{"formula": "cubic In2O3", "case": "Si(In)–O(i) center, charge 0, spin 1/2, on the In site with 6 O at a mean 2.19 Å, about C1 symmetry, nucleus: In with 6 O at 2.09 to 2.29 Å, 2.25 Å from the atom with the most spin", "xc": "r2SCAN on HSE06 geometries", "remark": "this charge is never the stable one; the isotropic part lacks core polarization", "isotropic ¹¹⁵In hyperfine coupling a [MHz]": -68.7, "axial ¹¹⁵In hyperfine coupling b (A∥ = a + 2b) [MHz]": -2.22}
{"formula": "InGaZnO4", "sg": "P2/m, no. 10", "case": "point defect Re(Ga), Ga and Zn ordered in rows, charge +3, spin 1/2, about Cs symmetry, nucleus: In with 6 O at 2.14 to 2.38 Å, 3.74 Å from the atom with the most spin", "xc": "HSE06", "remark": "the isotropic part lacks core polarization", "isotropic ¹¹⁵In hyperfine coupling a [MHz]": 19.9, "axial ¹¹⁵In hyperfine coupling b (A∥ = a + 2b) [MHz]": 4.00}